Computed values

orthorhombic La2 S1 Se2 (Ibam, no. 72) by r2SCAN+rVV10 => La 5d orbital occupancy per atom 1.7, La 4f orbital occupancy per atom 0.2, occupied La 4f band centre relative to the VBM -1.68 eV, Se 4p orbital occupancy per atom 4.7, occupied Se 4p band centre relative to the VBM -2.11 eV, S 3p orbital occupancy per atom 4.6
rhombohedral Ir1 Pd2 Sc4 Zn1 (R-3m, no. 166) by r²SCAN => Zn 3d orbital occupancy per atom 9.9, occupied Zn 3d band center relative to the Fermi level -7.40 eV
Ca3Ga3NbSi2O14 (P321) by r²SCAN => Ga 4s orbital occupancy per atom 0.5, occupied Ga 4s band centre relative to the VBM -5.59 eV, Ga 4p orbital occupancy per atom 0.8, occupied Ga 4p band centre relative to the VBM -3.40 eV, Nb 4d orbital occupancy per atom 2.5, occupied Nb 4d band centre relative to the VBM -3.32 eV
hexagonal B3 Nb4 Sn1 (P63/mmc, no. 194) by r²SCAN => B 2p orbital occupancy per atom 2.4, occupied B 2p band center relative to the Fermi level -2.93 eV
KLiBe2As2 (P-3m1) by r²SCAN => K 3p orbital occupancy per atom 6.0, occupied K 3p band centre relative to the VBM -14.58 eV, As 4s orbital occupancy per atom 1.3, occupied As 4s band centre relative to the VBM -10.44 eV, As 4p orbital occupancy per atom 4.0, occupied As 4p band centre relative to the VBM -2.25 eV
orthorhombic Ag3 Ga2 Sn1 (Cmcm, no. 63) by r²SCAN => Sn 5s orbital occupancy per atom 1.6, occupied Sn 5s band center relative to the Fermi level -6.95 eV, Sn 5p orbital occupancy per atom 2.6, occupied Sn 5p band center relative to the Fermi level -3.21 eV
tetragonal Ga5 Ir1 Ti1 (P4/mmm, no. 123) by r²SCAN => Ti 3d orbital occupancy per atom 3.0, occupied Ti 3d band center relative to the Fermi level -2.15 eV, Ir 5d orbital occupancy per atom 8.1, occupied Ir 5d band center relative to the Fermi level -3.64 eV, Ga 4s orbital occupancy per atom 1.0, occupied Ga 4s band center relative to the Fermi level -7.28 eV
monoclinic Bi1 F7 Xe1 (P21/c, no. 14) by r2SCAN+rVV10 => F 2p orbital occupancy per atom 5.5, occupied F 2p band centre relative to the VBM -2.07 eV